DFT results

formula, space group, functional, directionally averaged hole effective mass (harmonic mean) [mₑ]
strontium peroxide (SrO2), No. 63, PBEsol, 1.512